First-principles data

1. ScV2O6 [Cm]: r2SCAN+U effective mass of electrons along the crystallographic b axis 4.8 m_e, electron effective mass me* at 4° from a 13 m_e, electron effective mass along a direction 4° from the reciprocal axis c* 42 m_e
2. Li2ScAsSe4 [P2/m]: r²SCAN effective mass of electrons along the crystallographic b axis 0.18 m_e, electron effective mass me* at 7° from a 0.41 m_e, electron effective mass along a direction 7° from the reciprocal axis c* 0.61 m_e
3. CuMgPdF6 [P4_2nm]: r²SCAN electron eff. mass (ab plane) 3.2 m_e
4. C18H16N2O2S2 [P-1]: r2SCAN+rVV10 electron effective mass along an axis tilted 6 degrees from [1−10] 3.0 m_e, electron effective mass along an axis tilted 6 degrees from [110] 9.1 m_e, electron effective mass along a direction 2° from the reciprocal axis c* 42 m_e